DFT results

With r2SCAN meta-GGA, we obtain for Mn₂Pd₄InSn (space group R3̄m, #166) a modulus of rigidity of 36.5 GPa, a Young's modulus of 101 GPa, a Poisson ratio (ν) of 0.38, a D_calc of 9.82 g/cm3, a bulk modulus of 139 GPa and a Ranganathan–Ostoja-Starzewski anisotropy index of 5.2.

Calculations on U₂Co₃BeSi₄ (space group P4̄m2, #115) with r2SCAN meta-GGA yield a calculated band-gap energy (incl. SOC) of 0.00 eV.

Calculations on ScCoNiSi2 (space group I-4m2) with r2SCAN meta-GGA (remark: metallic, and in good metals electrons carry most of the heat) yield a B/G ratio of 1.82, a longitudinal speed of sound of 7.11 km s⁻¹, a v_t of 4.01 km s⁻¹, an average sound velocity of 4.46 km s⁻¹, a Debye temperature of 555 K and a minimum phonon thermal conductivity of 1.5 W/m·K.

With r2SCAN meta-GGA, we obtain for CsRb₂CdF₆ (space group P1̄, #2) a ⟨μ_spin(Cd)⟩ including induced moments of 0.32 μ_B.

Calculations on K₂NbBr₆ (space group P2₁/c, #14) with r²SCAN+rVV10 shifted to the HSE06 gap yield a long-wavelength index of refraction of 2.06, a clamped-ion dielectric permittivity ε(∞) of 4.25, a refractive index at 589 nm of 1.92, a birefringence in the long-wavelength limit of 0.068, a Δn at 589 nm of 0.080 and a direct-transition absorption onset at α = 1 × 10⁴ cm⁻¹ of 1.45 eV.

With r2SCAN meta-GGA, we obtain for Fe₃Si (space group Fm3̄m, #225) an imaginary part of the dielectric constant due to interband transitions at 3 eV of 13 and an imaginary part of the dielectric constant due to interband transitions at 5 eV of 5.5.

Calculations on K₂PmYO₄ (space group P2/m, #10) with r2SCAN meta-GGA yield an electron effective mass at 17° from the c axis of 0.64 m_e, a CB effective mass m_e* at 17° from the a* direction of 0.78 m_e and an effective electron mass in the b direction of 0.79 m_e.

Calculations on SrCuAu₄In₂ (space group R3̄m, #166) with r2SCAN meta-GGA yield a nearest-neighbour bond length d(Au–In) of 2.73 angstrom, a nearest-neighbour bond length d(Cu–Au) of 2.75 angstrom and a nearest-neighbour bond length d(Sr–Au) of 3.29 angstrom.

Calculations on C16H20O2S (space group P-1) with r²SCAN+rVV10 yield a hull distance of 152 meV atom⁻¹, a cohesive energy of 4.73 eV atom⁻¹ and a D_calc of 1.35 g/cm3.

Calculations on Pt₆InBi (space group P4/mmm, #123) with r2SCAN meta-GGA yield an average QTAIM charge of Pt of -0.37 e, an average QTAIM charge of In of 1.15 e and an average QTAIM charge of Bi of 1.07 e.

With r2SCAN meta-GGA, we obtain for Mo₂Pd₃Pt₄ (space group C2/m, #12) a real dielectric function ε_1(633 nm) of 14 and an absorptive part ε_2 of the complex permittivity for 633 nm light of 47.

With r2SCAN meta-GGA, we obtain for CuPdP₂O₇ (space group C2, #5) a formation energy of -1.7 eV atom⁻¹.

Calculations on V₃CrMn₄ (space group P4/mmm, #123) with r2SCAN meta-GGA (remark: may be wrong, to judge by measurements) yield a ⟨μ_spin(Cr)⟩ including induced moments of 3.22 μ_B.

With r2SCAN meta-GGA, we obtain for BeCrCm₃S₇ (space group P6₃, #173) a chromium 3d occupation number per atom of 4.7, a normalized first moment of the occupied Cr 3d projected density of states about the VBM of -2.38 eV, a Cm 6d electron count per atom (filled states) of 1.8, a Cm 5f electron count per atom (filled states) of 7.1, an ε_5f − E_VBM (Cm, occupied states) of -2.49 eV and a sulfur 3p occupation number per atom of 4.6.

Calculations on TaNi6Ga (space group P4/mmm) with r2SCAN meta-GGA (remark: metallic, and in good metals electrons carry most of the heat) yield an electronic thermal conductivity LσT at room temperature (Wiedemann–Franz) of 42 W/m·K, a B/G ratio of 2.08, a longitudinal speed of sound of 5.80 km s⁻¹, a v_t of 3.14 km s⁻¹, an average sound velocity of 3.50 km s⁻¹, a Debye temperature of 462 K and a minimum phonon thermal conductivity of 1.3 W/m·K.

With HSE06 hybrid DFT, we obtain for CaSb2O4 (space group C2/m) a calculated energy band gap of 3.7 eV.